According to DFT (PBEsol), monoclinic GaAl2P2N [Cm, No. 8] has a ΔEf of -0.62 eV atom⁻¹. According to rev-vdW-DF2, antiperovskite Ti3InC [Pm-3m, No. 221] has a ΔEf of -0.60 eV atom⁻¹.